Simulation summary

Task: estimate the r2SCAN molecular dynamics result for the recoil ejection of SiCl from the surface of HCl-modified Si(100) (3.4 HCl nm⁻² added to the bare p(2×2) buckled-dimer surface) (SiCl group with 3 Si–Si bonds to the solid and its Si at 1.95 Å below the outermost atom, launched as a whole with 10.13 eV along the outward normal, 1.18 nm² surface cell, T = 0 K, single trajectory).
Answer: max atomic displacement (slab atoms, at the time of SiCl escape) 1.06 Å